First-principles data

1. AuRb (space group Pm-3m), (110) facet, 11.9 Å thin film: MACE-MPA-0 (machine-learned potential) surface energy 0.2 J/m2
2. zincblende SiGe, (110) facet, H-terminated 7.9 Å slab: WC electron affinity 3.1 eV
3. GeSi5N8 (space group Pm): HSE03 theoretical widest gap near the Fermi level 5.397 eV, theoretical gap between filled and empty levels 5.397 eV
4. MnS (space group Fm-3m), (001) facet, 12.4 Å thin film: DFT (PBEsol) (remark: not the ground state) mean distance to the nearest neighbour 2.437 Å, distance between the film's outermost nuclei 10.04 Å, shortest distance between two atoms 2.385 Å
5. Y2Ca2CAs2 (space group P-6m2): MS2 density of states within about 0.4 eV of the Fermi level 0.113 states/eV per atom
6. YBi2SbS6 (space group Cm), sheet, 2 layers: PBE+D3(BJ) cleavage energy 0.3 J/m2
7. TiInF4 (space group P-43m), (110) facet, 7.2 Å thin film: DFT (PBEsol) largest spin moment on one atom 0.777 μB
8. B4N3P (space group R-3m), ultrathin sheet, layer count 1: r2SCAN+D3(BJ) cleavage energy 0.3 J/m2
9. Mo2Cr2CN3 (space group P3m1): DFT (PBE) density of states within about 0.4 eV of the Fermi level 0.517 states/eV per atom
10. SnZrSe4 (space group P2/m), ultrathin sheet, N = 2 layers: DFT (LDA) density of states within about 0.2 eV of the Fermi level 0.251 states/eV per atom
11. SnSi3 (space group P3m1), (11-20) facet, H-terminated 8.0 Å slab: hybrid DFT (HSE06) electron affinity 2.9 eV
12. WZ AlAs, (11-20) facet, 16.0 Å thin film: DFT (PBEsol) ionization potential 5.3 eV [measured: AlAs (F-43m): ionisation energy = 6 eV]